{"compound": "a-InGaZnO4 model prepared by cooling at 3 K/ps", "system": "In atom (bonded to 4 O and 1 H; to 5 O without the defect; 1.74 Å from the defect) at an O vacancy holding one H (charge +1; as H on metal; the missing O was bonded to 1 In, 1 Ga and 1 Zn; nearest metals In at 1.7 Å, Ga at 2.1 Å, Zn at 2.2 Å, Zn at 2.8 Å and Ga at 3.0 Å)", "method": "DFT (r2SCAN)", "remark": "not checked against measurements; a learned potential made the glass; without the cell's charged background, about 0.2 eV higher per unit of positive charge; with the core hole its sign may differ", "initial-state In 1s core-level binding energy shift relative to the In average in the defect-free film [eV]": 0.40, "In 1s binding energy shift in the initial-state approximation, relative to the same atom without the defect [eV]": -0.03}